DFT results

formula; system; method; shift of the vacuum level from the unmodified surface (against the potential deep in the slab) [eV]
H-covered GaN(101̄0) at a coverage of 6.1 H atoms/nm², starting from the clean surface; surface unit cell of 0.99 nm²; RPBE//r2SCAN+rVV10; -0.03